Calculated properties

the metathesis reaction WO(CH₃)F₃ + Al(CH₃)₃ → WO(CH₃)₂F₂ + Al(CH₃)₂F in the gas phase was studied in ωB97X-D3(BJ), where its length of the newly formed W–C bond in the first product equals 2.12 Å, its Mayer bond order of the new W-C bond in the first product equals 1.01, its Hirshfeld charge of W in the first product equals 0.84 e, its length of the newly formed Al–F bond in the second product equals 1.67 Å, its MBO(Al–F) for the new bond in the second product equals 1.06 and its Hirshfeld charge at the Al center of the second product equals 0.65 e.